At the optB88-vdW level, As1 Ba2 F2 Mg2 Sb1 (No. 99) shows an electron effective mass m* of 0.35 m_e.

At the DFT-PBEsol level, Se2 Sr2 Te1 (No. 139) (at 1 GPa) shows a reciprocal of the direction-averaged inverse hole effective mass of 0.491 m_e.

At the TM level, weberite-type Gd<sub>3</sub>NbO<sub>7</sub> (No. 20) (at 15 GPa) shows a magnetic moment of 1.91 Bohr magnetons per atom.

According to DFT-PBEsol, Au2 Ba2 F2 S1 Te1 (No. 99) has a theoretical min. direct gap of 0.535 eV.

At the rVV10 level, C<sub>10</sub>H<sub>4</sub>N<sub>2</sub>S<sub>2</sub> (No. 14) shows an electron effective mass m* of 2.40 m_e.

At the DFT-HSE06 level, Cd1 O2 Sr2 Te2 Zn1 (No. 156) shows a theoretical min. direct gap of 2.181 eV, a reciprocal of the direction-averaged inverse hole effective mass of 0.356 m_e, a Voigt–Reuss–Hill shear modulus of 23.35 GPa, a modulus of elasticity (Hill average) of 60.18 GPa, an elastic modulus C<sub>11</sub> of 87.82 GPa and an elastic modulus C<sub>12</sub> of 38.61 GPa.

At the DFT-PBEsol level, Rb1 Sb1 Sr1 (No. 194) (on the lattice of KSrSb) shows a bulk modulus of 31 GPa.

According to r2SCAN+D3(BJ)-ATM, C<sub>9</sub>H<sub>6</sub>FNO<sub>3</sub>S (No. 2) has an electron effective mass m* of 3.34 m_e.

According to PET-OMAD-S (machine-learned potential), Zr2Cu3AgSi4 (C222) has a cell volume per atom of 14.7 Å³ per atom.

At the DFT-HSE06 level, Sc2Ir3Sn2 (R3m) shows a density of states within about 0.2 eV of the Fermi energy of 0.267 states/eV per atom.

According to rev-vdW-DF2, Al1 Ga1 In1 Te3 (No. 8) (+2.4% biaxial strain in the (001) plane) has a cell volume per atom of 33.9 Å³ per atom.

At the DFT-PBEsol level, Ca2 Pt1 Rh3 (No. 166) (at 7.5 GPa) shows a cell volume per atom of 16.7 Å³ per atom.

At the r2SCAN+SOC level, N4 Sn1 Ti1 V1 (No. 36) shows a cell volume per atom of 10.2 Å³ per atom.

At the DFT-PBEsol level, Ge4 Hf1 V6 Zr1 (No. 38) (+2.4% biaxial strain in the (001) plane) (remark: doubtful: the average over energy may be far from the value at the Fermi level itself, and can even change the other way) shows a density of states within about 0.4 eV of the Fermi energy of 0.635 states/eV per atom.

At the HISS level, Ca3CoO (Pm-3m) (spins up-up-down) shows a theoretical band gap E<sub>g</sub> of 0.00 eV.

At the DFT-HSE06 level, Cd4 O1 S3 (No. 31) (+3% uniaxial strain along [100]) shows a cell volume per atom of 23.1 Å³ per atom.

According to DFT-r2SCAN, Li1 Mo1 O1 P1 (No. 51) has an E<sub>form</sub> of -1.20 eV atom⁻¹.

According to DFT-HSE06, Ca1 Cl2 S1 Sr1 (No. 10) has an electron effective mass m* of 0.67 m_e.

According to DFT (LDA), 1T-NbSe2 (P-3m1) has a density of states within about 0.2 eV of the Fermi energy of 0.610 states/eV per atom and a ⟨v<sub>F</sub>⟩ of 4.541 10⁵ m/s.

According to DFT-r2SCAN, MoP2 (C2/m) has a density of states within about 0.2 eV of the Fermi energy of 0.221 states/eV per atom.

According to DFT-PBEsol, KHBr2 (R-3m) has a cell volume per atom of 35.9 Å³ per atom.

At the HSEsol level, Mg2Ti2Ir2InAl (P-4m2) (+0.5% biaxial strain in the (001) plane) shows a theoretical min. direct gap of 1.546 eV and a median ħω of optical transitions of 3.224 eV.

At the DFT-HSE06 level, Mg8SeTe7 (Pmm2) (+4.5% uniaxial strain along [010]) shows a cell volume per atom of 33.1 Å³ per atom.

According to DFT-r2SCAN, C2 Cr3 (No. 127) (+1% biaxial strain in the (110) plane) has a perpendicular strain ε<sub>⊥</sub> along the (110) normal of -0.856 %.